Simulation summary

HSE06 predicts that tetragonal SrFe2As2 in No. 139 has a conduction-band effective mass of 0.26 m_0.
r²SCAN+U gives monoclinic Li2MnFe(BO3)2 in No. 9 a ⟨μ_spin(Mn)⟩ including induced moments of 5 μ_B and a ⟨μ_spin(Fe)⟩ including induced moments of 4 μ_B.
r2SCAN gives tetragonal Mg2Ir5PtB2 in No. 127 an Ir 5d PDOS at E_F (states/eV/Ir atom) of 0.63, a Pt 5d PDOS at E_F (states/eV/Pt atom) of 1.22 and a B 2p PDOS at E_F (states/eV/B atom) of 0.18.
r²SCAN+rVV10 gives orthorhombic CsHI in No. 71 a mean Bader atomic volume of cesium of 41.7 Å3, a mean Bader atomic volume of hydrogen of 9.9 Å3 and a mean Bader atomic volume of iodine of 62.9 Å3.
r2SCAN predicts that tetragonal LaAl12 in No. 139 has a CIE L* of 93, an a* coordinate in CIELAB color space of 0.00, a colour coordinate b* of 1 and a CIELAB chroma C* of 1.
r²SCAN+U gives monoclinic Cu2FeF6 in No. 14 a shortest Cu–F distance of 1.88 Å and a shortest Fe–F distance of 1.99 Å.
r2SCAN predicts that hexagonal Hf2In in No. 194 has a CIE L* of 75, an a* coordinate in CIELAB color space of -3, a colour coordinate b* of 2 and a CIELAB chroma C* of 4.
r2SCAN predicts that Ti2NbPd in P4/mmm has a plasma energy ħω_p of 5.03 eV, a Fermi-surface rms average of v_F of 4.53 ×10⁵ m/s, a product of resistivity and mean free path of 9.26 ×10⁻¹⁶ Ω m², a minimum plasma energy ħω_p of 3.94 eV, a highest plasma frequency ω_p in any direction of 5.49 eV and a resistivity–mean free path product along the best axis of 7.76 ×10⁻¹⁶ Ω m².
r2SCAN gives tetragonal Y3MnGa12 in No. 123 a ρλ along the worst axis of 16.9 ×10⁻¹⁶ Ω m² and a degree of spin polarization of the current of -9 %.
r²SCAN+rVV10 predicts that orthorhombic SrAuNpTe3 in No. 63 has an electron effective mass along a of 0.52 m_0, a m_e* along b of 1.1 m_0 and an effective mass of electrons along the crystallographic c axis of 1.8 m_0.
r²SCAN+U predicts that trigonal NaSrNpCl6 in No. 163 has a formation enthalpy of -2.43 eV atom⁻¹.
r2SCAN gives tetragonal Ca2IrPtN in No. 123 a ρλ along the worst axis of 60.0 ×10⁻¹⁶ Ω m².
r²SCAN+U predicts that trigonal Ba3ZnFe2O9 in No. 164 has a R(450 nm) of 24 %, a R(550 nm) of 25 %, a R(633 nm) of 22 % and a R(650 nm) of 22 %.
r2SCAN gives orthorhombic Sc6Co2Ag in No. 71 a largest magnetic moment from the spin density integrated over an atomic sphere of 0.64 μ_B.
r²SCAN+U gives orthorhombic U2Ta6O19 in No. 63 a conduction-band effective mass of 3.00 m_0.
r²SCAN+rVV10 predicts that monoclinic CsRb2TcCl8 in No. 10 has an electron effective mass along a of 0.14 m_0.